1. dimer-reconstructed Ge(100)-(2×1) surface with each dimer atom capped by one F, etch step (*Ge)2GeF2 + F(g) → (*Ge)GeF3 + *Ge• (F• breaking the Ge-Ge back bond; once the site has reacted with 1 F2), 1.28 nm² surface cell: r2SCAN+rVV10 (remark: this method missed its lab check on barriers; a barrierless path may exist; any barrier to the etchant's arrival is left out; its electronic state is in doubt; no saddle was found; semilocal DFT tends to lower or remove radicals' barriers) energy barrier from the start of the reaction path 0.08 eV, overall energy barrier (largest energy rise from any state to any later state) 0.08 eV
2. hydroxylated bixbyite In2O3(111) (3.4 bridging OH nm⁻²), reaction O-H* + Sn(tBu)(NMe2)3 → O-Sn(tBu)(NMe2)2* + HNMe2 (first ligand exchange), 1.78 nm² surface cell: HSE06-D3(BJ)//r2SCAN+rVV10 (remark: r2SCAN+rVV10 missed its lab check on barriers) barrier height referenced to the adsorbed state 0.04 eV, saddle-point energy relative to the separated reactants -1.72 eV, reverse activation barrier measured from the adsorbed final state 0.11 eV
3. α-cristobalite SiO2(101) surface with a coverage of 4.9 Cl/nm², etch step (*O)3SiCl + HF(g) + H2O(g) → (*O)2SiClF + *OH + H2O(g) (HF breaking the Si-O back bond, with H2O as the proton's relay), 1.63 nm² surface cell: r2SCAN+rVV10 (remark: this method missed its lab check on barriers) E_act (adsorbed reactants → TS) 0.98 eV, relative TS energy (separated reactants = 0) 0.10 eV
4. otherwise clean GaSb(110), reaction SiH3* → SiH2* + H* (decomposition of an adsorbed fragment; the group's H moves to a surface Ga atom that is two bonds from its site, and its Si atom bonds to a surface Sb atom that is bonded to its site) at two bonded surface atoms (Ga-SiH3 and Sb-H), 1.58 nm² cell: RPBE//r2SCAN+rVV10 (remark: r2SCAN+rVV10 missed its lab check on barriers) forward activation energy 1.42 eV, activation energy of the reverse reaction 0.58 eV
5. otherwise H-covered GaN(0001), strained by +3.0% in its plane, reaction NH3(g) + CH3* → NH2* + CH4(g) (exchange with a surface group; the molecule's H atom bonds to the surface group's C atom, and the rest of the molecule stays on the surface) at a surface Ga atom, H on three top atoms in four, a neighbouring Ga bears H, 1.11 nm² cell: HSE06-D3(BJ)//r2SCAN+rVV10 (remark: not checked against measurements) barrier height referenced to the adsorbed state 1.57 eV, saddle-point energy relative to the separated reactants -0.33 eV, reverse activation barrier measured from the adsorbed final state 0.29 eV
6. clean (110) surface of InP, reaction Zn(C2H5)2(g) → ZnC2H5* + C2H5* (dissociative adsorption; ZnC2H5 goes to the P atom and C2H5 to the In atom) at two top atoms that face each other across a trough (bare In and bare P), 1.47 nm² supercell: r2SCAN+rVV10 (remark: this method missed its lab check on barriers) E_act (adsorbed reactants → TS) 0.26 eV, relative energy of the TS (separated reactants = 0) -0.93 eV, activation barrier for the reverse reaction 0.20 eV, overall activation energy (maximum energy increase from any state to any later state) 0.26 eV
7. otherwise bare InAs(110), reaction CH3* + H* → CH4(g) (recombinative desorption) at two bonded surface atoms (In-CH3 and As-H), 1.57 nm² surface cell: RPBE//r2SCAN+rVV10 (remark: r2SCAN+rVV10 missed its lab check on barriers) forward activation energy 1.46 eV, reverse activation barrier measured from the adsorbed final state 2.21 eV
8. hydroxylated α-Al2O3(0001), with 15.3 bridging OH per nm², reaction O-BCl2* + H2O → O-BCl(OH)* + HCl (co-reactant's ligand exchange; following O-H* + BCl3 → O-BCl2* + HCl; the grafted B is bonded to one O of the surface), 1.37 nm² cell: HSE06-D3(BJ)//r2SCAN+rVV10 (remark: r2SCAN+rVV10 missed its lab check on barriers; a lower path may exist) E_act (adsorbed reactants → TS) 0.47 eV, relative energy of the TS (separated reactants = 0) -0.19 eV, E(TS) − E(adsorbed products) 0.84 eV, effective activation barrier E_eff (maximum height of any state above any preceding state, desorption included) 0.47 eV